First-principles data

* monoclinic hafnium dioxide (P2_1/c, #14), (N_O–H_i) defect complex, O site type: 3 × Hf at mean 2.08 Å, spin polarization 0 μB at q = +2 and 1 μB at q = +1: DD-r2SCAN (remark: a lower electronic state was found; one charge is never the lowest (negative U); the host also self-traps holes; such values missed their lab check) E_opt (vertical), hole photoionization to the valence band from charge +2 6.06 eV